Calculations on LaPd2SnP (P4/nmm) with DFT (r2SCAN) yield a mean Bader basin volume V_Bader of La of 21.4 Å³, a mean Bader basin volume V_Bader of Pd of 19.4 Å³, a mean Bader basin volume V_Bader of Sn of 21.8 Å³ and a mean Bader basin volume V_Bader of P of 18.1 Å³.
Calculations on Na3Pb2NpS6 (C2/m) with DFT (r2SCAN) yield a mean Bader basin volume V_Bader of Na of 9.8 Å³, a mean Bader basin volume V_Bader of Pb of 24.3 Å³, a mean Bader basin volume V_Bader of Np of 18.3 Å³ and a mean Bader basin volume V_Bader of S of 32.5 Å³.